LDA gives NbSSe (space group P-6m2) (remark: doubtful) a mean density of states in a window of roughly ±0.4 eV centred on E<sub>F</sub> of 0.691 states/eV per atom.
GGA-PBEsol gives a neutral H interstitial defect in molybdenum cobalt silicide (MoCoSi) (space group F-43m) (periodic cell with 24 atoms) a net magnetic moment of the simulation cell (spin only) of 3.554 Bohr magnetons and a largest local spin magnetic moment μ<sub>spin</sub> of 0.618 Bohr magnetons.
GGA-PBEsol predicts that the (010) facet of scandium indium nitride (Sc<sub>3</sub>In<sub>2</sub>N<sub>5</sub>) (space group Immm) (d<sub>slab</sub> = 9.1 Å) has an EA of 2.8 eV.
GGA-PBEsol predicts that a neutral vacancy on the Hf sublattice (site 1 of 3) in hafnium zirconium nitride (Hf<sub>5</sub>ZrN<sub>6</sub>) (space group P2/m) (periodic cell with 24 atoms) has a mean density of states in a window of roughly ±0.4 eV centred on E<sub>F</sub> of 0.249 states/eV per atom.
r2SCAN+rVV10 gives the (11-20) surface of MgZnTe2 (space group P3m1) (11.2 Å film) a VBM depth below vacuum of 5.8 eV.
GGA-PBEsol gives HfSnSi2O8 (space group I-4m2) a cell length a of 6.541 Å and a lattice parameter c of 6.014 Å.
GGA-PBEsol predicts that CdMgSTe (space group P3m1) has a V/N of 29 Å³/atom.
HSE predicts that the (110) facet of zincblende CdSe (d<sub>slab</sub> = 8.6 Å) has a calculated minimum direct band gap of 2.322 eV. As measured, bulk CdSe (zincblende, F-43m) has a band gap of 1.67 eV.